Calculated properties

When AlCl₃(a) → AlCl₂(a) + Cl(a) on the Rh(111) facet is calculated with harmonic transition-state theory on r2SCAN+rVV10//rev-vdW-DF2 (remark: the same calculation in rev-vdW-DF2 missed its lab check on barriers; the slab's lower magnetic state isn't used), the log10 of the forward rate constant in s⁻¹ at 200 °C is 11.6, the log10 of the forward rate constant in s⁻¹ at 300 °C is 11.8, the log10 of the forward rate constant in s⁻¹ at 400 °C is 11.9, the lg(k_rev/s⁻¹) at 300 °C, site-normalised, unit coverages is 9.5 and the log10 of the reaction probability per gas-surface collision at 300 °C is 0.0.

We ran harmonic transition-state theory on r2SCAN+rVV10//rev-vdW-DF2 on CH₂OH* → CH₂* + OH* on Hf/N-terminated HfN(100) (remark: the same calculation in rev-vdW-DF2 missed its lab check on barriers; the program warned about an electronic state) and found that its log10 of the forward rate constant in s⁻¹ at 200 °C is 8.6, its log10 of the forward rate constant in s⁻¹ at 300 °C is 9.4, its log10 of the forward rate constant in s⁻¹ at 400 °C is 10.0 and its lg(k_rev/s⁻¹) at 300 °C, site-normalised, unit coverages is -4.8.

We ran harmonic transition-state theory on rev-vdW-DF2 on CH₃C(O)₂CHC(CH₂)O* + O* -> CH₃C(O)₂CHC(CH)O* + OH* on Ru (101̄5) (remark: this method missed its lab check on barriers) and found that its log10 of the forward rate coefficient in s⁻¹ per surface site at 200 °C, for unit coverages of the reactants is -5.2, its log10 of the forward rate coefficient in s⁻¹ per surface site at 300 °C, for unit coverages of the reactants is -2.0, its log10 of the forward rate coefficient in s⁻¹ per surface site at 400 °C, for unit coverages of the reactants is 0.2 and its lg(k_rev/s⁻¹) at 300 °C, site-normalised, unit coverages is 4.1.

When dissociation of adsorbed SiHI₂ into SiHI* and I* on Si-terminated Mo₃Si(110) is calculated with harmonic transition-state theory on r2SCAN+rVV10//rev-vdW-DF2 (remark: the same calculation in rev-vdW-DF2 missed its lab check on barriers), the log10 of the forward rate constant in s⁻¹ at 200 °C is 10.5, the log10 of the forward rate constant in s⁻¹ at 300 °C is 10.9, the log10 of the forward rate constant in s⁻¹ at 400 °C is 11.2 and the lg(k_rev/s⁻¹) at 300 °C, site-normalised, unit coverages is 10.0.

We ran harmonic transition-state theory on optB88-vdW//rev-vdW-DF2 on the reaction Al(CH2CHCH2)(N(CH3)2)2* → Al(CH2CHCH2)(N(CH3)2)* + N(CH3)2* on Al/Co-terminated CoAl(110) (remark: the same calculation in rev-vdW-DF2 missed its lab check on barriers; the program warned about an electronic state) and found that its log10 of the forward rate constant in s⁻¹ at 200 °C is 7.0, its log10 of the forward rate constant in s⁻¹ at 300 °C is 8.3 and its log10 of the forward rate constant in s⁻¹ at 400 °C is 9.2.

When the reaction Ni(CO)4* → Ni(CO)3* + CO* on Al/Ni-terminated NiAl(110) precovered with 6.4 CO per nm² (slab area 0.94 × 10⁻¹⁴ cm² per cell) is calculated with harmonic transition-state theory on optB88-vdW//rev-vdW-DF2 (remark: the same calculation in rev-vdW-DF2 missed its lab check on clean surfaces' barriers; may be too fast, as any rise to the separated fragments isn't counted), the log10 of the forward rate constant in s⁻¹ at 200 °C is 5.9, the log10 of the forward rate constant in s⁻¹ at 300 °C is 6.7 and the log10 of the forward rate constant in s⁻¹ at 400 °C is 7.3.

When F atom transfer from adsorbed SiHF to the Si-terminated (112) surface of tetragonal MoSi₂, leaving SiH* is calculated with harmonic transition-state theory on rev-vdW-DF2 (remark: this method missed its lab check on barriers; the surface itself rearranges), the log10 of the forward rate constant in s⁻¹ at 200 °C is 6.9, the log10 of the forward rate constant in s⁻¹ at 300 °C is 7.9, the log10 of the forward rate constant in s⁻¹ at 400 °C is 8.6 and the lg(k_rev/s⁻¹) at 300 °C, site-normalised, unit coverages is 4.9.

When the elementary step CH₂NH* → CHNH* + H* at the Al/Rh-terminated (110) surface of RhAl is calculated with harmonic transition-state theory on optB88-vdW//rev-vdW-DF2 (remark: the same calculation in rev-vdW-DF2 missed its lab check on barriers), the log10 of the forward rate constant in s⁻¹ at 200 °C is 9.7, the log10 of the forward rate constant in s⁻¹ at 300 °C is 10.3, the log10 of the forward rate constant in s⁻¹ at 400 °C is 10.7, the lg(k_rev/s⁻¹) at 300 °C, site-normalised, unit coverages is 7.5 and the log10 of the reaction probability per gas-surface collision at 300 °C is 0.0.